Relaxed structures from a DFT study of the reaction Bi (adatom) + Si (top layer) → Bi (top layer) + Si (adatom) (incorporation of an adatom) on clean Si(001)-2×1, strained by −3.0% in its plane

They can include metastable forms and reference structures, such as a clean host or a free molecule. Learned potentials proposed many of the starting structures, and made any amorphous part.

A slab (BiH32Si112, net moment 1 μB), relaxed in r2SCAN+rVV10 with the first 64 atoms held:
145
Lattice="14.9135 0 0 0 14.9135 0 0 0 25" pbc="T T F"
H 1.864 0.753 6
H 5.593 0.753 6
H 9.321 0.753 6
H 13.049 0.753 6
H 1.864 2.975 6
H 5.593 2.975 6
H 9.321 2.975 6
H 13.049 2.975 6
H 1.864 4.482 6
H 5.593 4.482 6
H 9.321 4.482 6
H 13.049 4.482 6
H 1.864 6.704 6
H 5.593 6.704 6
H 9.321 6.704 6
H 13.049 6.704 6
H 1.864 8.21 6
H 5.593 8.21 6
H 9.321 8.21 6
H 13.049 8.21 6
H 1.864 10.432 6
H 5.593 10.432 6
H 9.321 10.432 6
H 13.049 10.432 6
H 1.864 11.938 6
H 5.593 11.938 6
H 9.321 11.938 6
H 13.049 11.938 6
H 1.864 14.16 6
H 5.593 14.16 6
H 9.321 14.16 6
H 13.049 14.16 6
Si 1.864 1.864 6.993
Si 5.593 1.864 6.993
Si 9.321 1.864 6.993
Si 13.049 1.864 6.993
Si 1.864 5.593 6.993
Si 5.593 5.593 6.993
Si 9.321 5.593 6.993
Si 13.049 5.593 6.993
Si 1.864 9.321 6.993
Si 5.593 9.321 6.993
Si 9.321 9.321 6.993
Si 13.049 9.321 6.993
Si 1.864 13.049 6.993
Si 5.593 13.049 6.993
Si 9.321 13.049 6.993
Si 13.049 13.049 6.993
Si 0 1.864 8.38
Si 3.728 1.864 8.38
Si 7.457 1.864 8.38
Si 11.185 1.864 8.38
Si 0 5.593 8.38
Si 3.728 5.593 8.38
Si 7.457 5.593 8.38
Si 11.185 5.593 8.38
Si 0 9.321 8.38
Si 3.728 9.321 8.38
Si 7.457 9.321 8.38
Si 11.185 9.321 8.38
Si 0 13.049 8.38
Si 3.728 13.049 8.38
Si 7.457 13.049 8.38
Si 11.185 13.049 8.38
Si 0.002 11.177 9.744
Si 3.737 0.001 9.765
Si 7.39 0.002 9.772
Si 11.188 0.003 9.766
Si 14.862 0.011 9.753
Si 3.78 3.725 9.761
Si 7.457 3.729 9.785
Si 11.23 3.726 9.785
Si 14.879 3.722 9.773
Si 3.754 7.456 9.758
Si 7.419 7.463 9.781
Si 11.223 7.46 9.757
Si 14.857 7.459 9.77
Si 3.784 11.186 9.764
Si 7.44 11.178 9.775
Si 11.219 11.183 9.774
Si 9.286 0.016 11.079
Si 1.879 3.72 11.059
Si 9.353 3.712 11.135
Si 1.852 7.453 11.056
Si 9.339 7.494 11.076
Si 1.887 11.192 11.067
Si 9.329 11.2 11.112
Si 1.832 14.91 11.069
Si 5.547 0.001 11.239
Si 13.033 0.035 11.203
Si 5.611 3.711 11.227
Si 5.568 7.458 11.236
Si 13.024 7.456 11.249
Si 5.608 11.197 11.235
Si 13.093 11.166 11.18
Si 13.06 3.689 11.264
Si 1.851 1.862 12.432
Si 1.861 5.589 12.415
Si 9.338 5.644 12.438
Si 1.868 9.317 12.414
Si 1.825 13.049 12.441
Si 9.213 13.076 12.45
Si 9.336 1.84 12.511
Si 9.348 9.325 12.49
Si 13.097 13.048 12.534
Si 5.552 5.579 12.641
Si 12.998 1.832 12.733
Si 5.585 1.861 12.673
Si 13.067 5.576 12.655
Si 5.557 9.325 12.654
Si 13.071 9.343 12.659
Si 5.56 13.056 12.669
Si 11.133 13.052 13.742
Si 7.518 5.566 13.896
Si 7.516 9.339 13.922
Si 0.069 1.732 13.982
Si 7.504 1.664 14.008
Si 3.633 1.98 13.974
Si 11.134 5.434 13.974
Si 3.627 5.47 13.976
Si 0.093 5.699 13.968
Si 0.098 9.201 13.959
Si 3.626 9.453 13.982
Si 11.167 9.509 14.036
Si 3.614 12.938 13.968
Si 0.023 13.164 13.983
Si 7.479 13.184 13.994
Si 11.056 1.799 14.101
Si 2.715 0.004 14.717
Si 8.441 3.621 14.699
Si 0.984 3.71 14.72
Si 2.729 7.461 14.709
Si 0.96 11.198 14.714
Si 10.442 7.46 14.781
Si 8.057 11.242 15.096
Si 10.26 14.774 15.232
Si 10.411 11.359 15.298
Si 3.188 3.723 15.513
Si 10.628 3.686 15.491
Si 0.524 7.453 15.502
Si 3.165 11.202 15.515
Si 0.505 14.902 15.514
Si 7.883 14.876 15.568
Bi 7.921 7.433 15.777
Si 11.748 13.151 16.052

A slab (BiH32Si112, net moment 1 μB), relaxed in r2SCAN+rVV10 with the first 64 atoms held:
145
Lattice="14.9135 0 0 0 14.9135 0 0 0 25" pbc="T T F"
H 1.864 0.753 6
H 5.593 0.753 6
H 9.321 0.753 6
H 13.049 0.753 6
H 1.864 2.975 6
H 5.593 2.975 6
H 9.321 2.975 6
H 13.049 2.975 6
H 1.864 4.482 6
H 5.593 4.482 6
H 9.321 4.482 6
H 13.049 4.482 6
H 1.864 6.704 6
H 5.593 6.704 6
H 9.321 6.704 6
H 13.049 6.704 6
H 1.864 8.21 6
H 5.593 8.21 6
H 9.321 8.21 6
H 13.049 8.21 6
H 1.864 10.432 6
H 5.593 10.432 6
H 9.321 10.432 6
H 13.049 10.432 6
H 1.864 11.938 6
H 5.593 11.938 6
H 9.321 11.938 6
H 13.049 11.938 6
H 1.864 14.16 6
H 5.593 14.16 6
H 9.321 14.16 6
H 13.049 14.16 6
Si 1.864 1.864 6.993
Si 5.593 1.864 6.993
Si 9.321 1.864 6.993
Si 13.049 1.864 6.993
Si 1.864 5.593 6.993
Si 5.593 5.593 6.993
Si 9.321 5.593 6.993
Si 13.049 5.593 6.993
Si 1.864 9.321 6.993
Si 5.593 9.321 6.993
Si 9.321 9.321 6.993
Si 13.049 9.321 6.993
Si 1.864 13.049 6.993
Si 5.593 13.049 6.993
Si 9.321 13.049 6.993
Si 13.049 13.049 6.993
Si 0 1.864 8.38
Si 3.728 1.864 8.38
Si 7.457 1.864 8.38
Si 11.185 1.864 8.38
Si 0 5.593 8.38
Si 3.728 5.593 8.38
Si 7.457 5.593 8.38
Si 11.185 5.593 8.38
Si 0 9.321 8.38
Si 3.728 9.321 8.38
Si 7.457 9.321 8.38
Si 11.185 9.321 8.38
Si 0 13.049 8.38
Si 3.728 13.049 8.38
Si 7.457 13.049 8.38
Si 11.185 13.049 8.38
Si 7.467 3.718 9.747
Si 3.745 0.005 9.774
Si 7.39 0 9.771
Si 14.865 0.007 9.782
Si 3.774 3.726 9.761
Si 11.235 3.727 9.77
Si 14.894 3.725 9.764
Si 3.739 7.455 9.768
Si 7.415 7.466 9.752
Si 11.214 7.46 9.75
Si 14.851 7.458 9.771
Si 3.778 11.186 9.776
Si 7.426 11.18 9.781
Si 11.232 11.187 9.775
Si 14.905 11.184 9.776
Si 11.199 14.912 9.763
Si 9.316 7.459 11.044
Si 1.854 0.023 11.101
Si 9.342 3.744 11.09
Si 1.88 3.751 11.077
Si 1.834 7.478 11.08
Si 1.893 11.17 11.101
Si 9.33 11.167 11.088
Si 9.292 14.909 11.064
Si 5.638 3.677 11.175
Si 13.072 3.727 11.231
Si 5.587 7.488 11.203
Si 13.013 7.476 11.236
Si 13.075 11.195 11.235
Si 13.017 14.908 11.239
Si 5.599 11.163 11.265
Si 5.559 14.899 11.255
Si 9.325 1.86 12.431
Si 1.781 5.609 12.444
Si 9.34 5.63 12.431
Si 9.357 9.285 12.436
Si 9.316 13.047 12.436
Si 1.873 13.057 12.443
Si 1.899 1.913 12.475
Si 5.647 5.566 12.509
Si 1.894 9.308 12.486
Si 12.997 5.597 12.635
Si 5.621 1.861 12.674
Si 13.033 1.86 12.658
Si 5.536 9.298 12.714
Si 13.047 9.345 12.666
Si 5.592 13.035 12.69
Si 13.053 13.053 12.678
Si 3.706 5.571 13.747
Si 7.519 5.602 13.899
Si 7.543 9.285 13.911
Si 7.555 1.704 13.993
Si 0.065 1.752 13.966
Si 3.703 1.966 14.028
Si 11.097 1.976 13.984
Si 11.078 5.522 13.969
Si 14.897 5.803 13.968
Si 0.073 9.214 13.97
Si 11.101 9.405 13.972
Si 3.648 12.899 14.003
Si 11.1 12.942 13.98
Si 0.094 13.168 13.982
Si 7.541 13.182 13.997
Si 3.604 9.276 14.088
Si 10.188 -0.001 14.73
Si 8.482 3.671 14.69
Si 0.786 3.798 14.684
Si 0.988 11.179 14.735
Si 8.489 11.225 14.705
Si 2.759 14.89 14.756
Si 2.813 7.325 15.201
Si 10.678 7.463 15.161
Si 3.053 3.856 15.294
Si 0.546 0.014 15.501
Si 10.671 3.746 15.485
Si 0.437 7.486 15.537
Si 3.185 11.138 15.514
Si 10.68 11.177 15.487
Si 7.987 14.902 15.548
Bi 7.995 7.432 15.791
Si 4.294 5.73 16.061
